First-principles data

Within PET-MAD-S 1.6 (machine-learned potential), CaAg2S2 (space group P-3m1) (at 20 GPa) is found to have a volume of 17 Å³ per atom.